With DFT-PBEsol, we obtain for neutral V_N (site 2 of 4) in ordered Ga0.75Al0.25N (P3m1) (+3% biaxial strain in the (0001) plane, 32-atom supercell) a mean outward relaxation of the nearest neighbours around the defect of -0.050 Å and a maximum atomic displacement in the host lattice of 0.112 Å.
With DFT-PBE, we obtain for a neutral S vacancy in Hf2S (P63/mmc) (24-atom cell) a mean outward relaxation of the nearest neighbours around the defect of -0.081 Å and a maximum atomic displacement in the host lattice of 0.083 Å.
Calculations on a neutral Ge vacancy in alpha-GeSe (Pnma) (32-atom cell) with r2SCAN+rVV10 yield a mean outward relaxation of the nearest neighbours around the defect of -0.066 Å and a maximum atomic displacement in the host lattice of 0.206 Å.
With DFT-PBEsol, we obtain for neutral V_Nb (site 3 of 4) in Nb5Hf3N8 (Pmm2) (32 atoms per supercell) a mean outward relaxation of the nearest neighbours around the defect of 0.068 Å and a maximum atomic displacement in the host lattice of 0.097 Å.
With DFT (r2SCAN), we obtain for neutral V_Sn (next to 4 Si) in ordered Sn0.25Ge0.125Si0.625 (Amm2) (32 atoms per supercell) (remark: doubtful: the cell, or its vacuum, may be too small for this result) a mean outward relaxation of the nearest neighbours around the defect of 0.222 Å and a maximum atomic displacement in the host lattice of 0.846 Å.
With r2SCAN+D3(BJ), we obtain for neutral V_Ta in TaHfSe4 (P-3m1) (24 atoms per supercell) a mean outward relaxation of the nearest neighbours around the defect of -0.030 Å and a maximum atomic displacement in the host lattice of 0.107 Å.
Calculations on neutral V_O in MgCr2O4 (magnesium chromite) (I41/amd) (28 atoms per supercell) with DFT (r2SCAN) yield a mean outward relaxation of the nearest neighbours around the defect of -0.037 Å and a maximum atomic displacement in the host lattice of 0.056 Å.
Calculations on neutral V_P (site 2 of 2) in Ga3P2Sb (P3m1) (24 atoms per supercell) with DFT-PBEsol yield a mean outward relaxation of the nearest neighbours around the defect of -0.228 Å and a maximum atomic displacement in the host lattice of 0.526 Å.
With DFT-PBEsol, we obtain for neutral V_F (site 2 of 2) in ferruccite (sodium tetrafluoroborate) (Cmcm) (36 atoms per supercell) a mean outward relaxation of the nearest neighbours around the defect of -0.063 Å and a maximum atomic displacement in the host lattice of 0.081 Å.
Calculations on a neutral Ba vacancy in BaPdF4 (I4/mcm) (24-atom cell) with DFT-PBE yield a mean outward relaxation of the nearest neighbours around the defect of 0.213 Å and a maximum atomic displacement in the host lattice of 0.367 Å.
Calculations on neutral V_Cd (11-fold site) in γ-brass Cd8Au5 (26 atoms per supercell) with DFT (r2SCAN) yield a mean outward relaxation of the nearest neighbours around the defect of -0.148 Å and a maximum atomic displacement in the host lattice of 0.512 Å.
With rVV10, we obtain for a neutral Ge vacancy in SnGeO2 (P4/nmm) (32-atom cell) a mean outward relaxation of the nearest neighbours around the defect of 0.242 Å and a maximum atomic displacement in the host lattice of 0.247 Å.